DFT results

At the transition-state theory on rev-vdW-DF2//r2SCAN+rVV10 (no better than guessing on published processes) level, the initial uptake of bis(ethylcyclopentadienyl)ruthenium after the inhibitor acetic acid (100 Pa; a layer with a one-molecule gap in each cell wherever it stays) on bare Ru(0001) as against amorphous SiO2 with 4.1 × 10¹⁴ OH/cm² (precursor supplied at 10 Pa) (remark: this method missed its lab check on sticking probabilities; first steps on ideal surfaces, not a film's selectivity; one patch of a glass that a learned potential made; the slab has a lower form; this approach missed its lab check on selectivity; uptake on Ru(0001) is rough) shows a log10 of the ratio of the uptake rate on Ru(0001) to that on SiO2 at 150 °C of 11.6.